DFT results

Task: estimate the PBE+U result for NiCdF4 [I4/mcm, tetragonal].
Answer: ΔHf -2.3 eV per atom

Q: What does DFT-LDA give for Mg2Br3I [P-6m2]?
A: The ΔHf is -1.5 eV per atom.

Task: estimate the GGA-PBE result for LaScAl2O6 [R32].
Answer: ΔHf -3.2 eV per atom

Q: What does GGA-PBE give for AlNiFeMn [F-43m, cubic] (remark: doubtful: it includes the strain energy of another functional's geometry)?
A: The ΔHf is -0.3 eV per atom.

Q: What does MACE-MPA-0 (machine-learned potential) give for Zn8S4Se3Te [P3m1, trigonal]?
A: The ΔHf is -0.7 eV per atom.

Task: estimate the r²SCAN result for BaAl2ZrO6 [P4/mmm].
Answer: ΔHf -3.2 eV per atom

Q: What does r2SCAN+D3(BJ) give for PbHgO3 [R32, rhombohedral] (remark: doubtful: it includes the strain energy of another functional's geometry)?
A: The ΔHf is -0.7 eV per atom.

Task: estimate the PET-OMat-S (machine-learned potential) result for Ag3Eu [Fm-3m, cubic].
Answer: ΔHf -0.2 eV per atom